Simulation summary

r2SCAN+rVV10 gives Li2Pb3ZrSe6 in C2/m an EFG V_zz (Li) of -0.022 ×10²¹ V/m², an asymmetry parameter of the electric field gradient at Li of 0.42, an absolute value of the nuclear quadrupole coupling constant of lithium of 0.021 MHz, a highest nuclear quadrupole resonance frequency of lithium of 0.011 MHz, an EFG V_zz (Zr) of 2.64 ×10²¹ V/m² and an asymmetry parameter of the electric field gradient at Zr of 0.35.

r2SCAN predicts that Sr2Ir2GaSn3 in Cm has an ε′(633 nm) of -2.1 and an imaginary permittivity ε″ at 633 nm of 13.